According to ωB97M-V//ωB97X-D3(BJ), gaseous SiH2N(CH3)2 has a ground-state multiplicity of 2.
At the ωB97M-V//PBE0-D3(BJ) level, gaseous [MnBr2]2 (remark: spin-contaminated; a ground state's spin is unsure) shows a spin multiplicity of the ground state of 1.
According to ωB97M-V//ωB97X-D3(BJ), gaseous MoCl2Br⁺ (cation of: bromodichloromolybdenum) has a ground-state multiplicity of 3.
According to ωB97M-V//ωB97X-D3(BJ), gaseous RhCl(CO)⁻ (anion of: carbonylchlororhodium) has a ground-state multiplicity of 2.
At the ωB97M-V//ωB97X-D3(BJ) level, gaseous LaH⁻ (anion of: lanthanum monohydride) shows a ground-state multiplicity of 2.
At the ωB97M-V//PBE0-D3(BJ) level, gaseous Ge(guan)2 (guan: N,N'-diisopropyl-2-dimethylamidoguanidinato) shows a spin multiplicity of the ground state of 1.
At the ωB97M-V//ωB97X-D3(BJ) level, gaseous Cu(acac)(PH3)⁺ (cation of: (acetylacetonato)(phosphine)copper) shows a ground-state multiplicity of 2.
At the ωB97M-V//ωB97X-D3(BJ) level, gaseous IrO2(OH)2 (name: dihydroxodioxoiridium) shows a ground-state multiplicity of 2.
At the ωB97M-V//ωB97X-D3(BJ) level, gaseous Ti(NH2)3⁻ (anion of: triamidotitanium) (remark: a ground state's spin is unsure; spin-contaminated; more diffuse functions might bind the anion more; the ion is at best metastable) shows a ground-state multiplicity of 1.
At the ωB97M-V//ωB97X-D3(BJ) level, gaseous FeH(CO)4 (name: tetracarbonylhydridoiron) shows a ground-state multiplicity of 2.
At the ωB97M-V//ωB97X-D3(BJ) level, gaseous ZnPh⁺ (cation of: phenylzinc) shows a ground-state multiplicity of 1.
At the ωB97M-V//ωB97X-D3(BJ) level, gaseous W(NtBu)⁻ (anion of: (tert-butylimido)tungsten) shows a ground-state multiplicity of 4.